Simulation summary

1. Nb4ZnSi (P4/mcc), In substituting for Si, 1 in 4: HSE06 density of states within about 0.4 eV of the Fermi level 0.521 states/eV per atom
2. In₂GaAsSb₂ (I4̄m2), neutral Ga_Sb, supercell size: 30 atoms: r²SCAN calculated gap between filled and empty levels 0.000 eV
3. Y₃BiO₄Se₂ (Amm2): HSE06 mean distance from Y to its 4 nearest neighbours 2.231 Å
4. LaO2 (Amm2), (010) surface, 7.4 Å film: r2SCAN+D4 ionization energy 4.11 eV
5. Ba4PBiO (I4mm), neutral P vacancy, 35-atom cell: r²SCAN (remark: doubtful) net spin moment of the cell 0.250 μB, largest spin moment on one atom 0.032 μB
6. ZrMoSeTe₃ (P3m1), Sb_Te (site 3 of 3), 1 in every 12 substituted: HSE06 density of states within about 0.4 eV of the Fermi level 0.287 states/eV per atom
7. Mg2Cd3STe4 (Imm2): PET-MAD-S 1.6 (machine-learned potential) volume 32.2 Å³ per atom
8. ordered Cr₃Sn₀.₇₅Si₀.₂₅ (Fm3̄): MACE-MPA-0 (machine-learned potential) transverse speed of sound in a polycrystal 2.865 km/s, elastic Debye temperature 405.3 K
9. USOCl2 (R3m): r2SCAN+D3(BJ) (remark: doubtful) electron effective mass 6.92 electron masses
10. YMn₆Ge₆ (P6/mmm), As_Ge (site 2 of 3), dopant: As, 16.7%: AM05 density of states within about 0.4 eV of the Fermi level 0.610 states/eV per atom, spin polarisation near the Fermi level 2.06 %, net spin moment of the cell 11.06 μB, largest spin moment on one atom 1.890 μB
11. CaPdAuGa₂ (P4/nmm), (100) facet, 8.4 Å thick: MS0 (remark: doubtful) density of states within about 0.2 eV of the Fermi level 0.624 states/eV per atom
12. ordered YSc₂Al₀.₅In₁.₅N₅ (C2): PBEsol volume 12.0 Å³ per atom